{"formula": "RuAl (CsCl prototype), Σ3 (111)[11̄0] symmetric tilt grain boundary, Ni on Al site", "case": "most compressed Al substitutional site, solute coverage 1/0.62 nm⁻²", "xc": "r2SCAN", "remark": "not checked against measurements", "segregation energy from a substitutional site in bulk RuAl (negative if bound) [eV]": -0.32}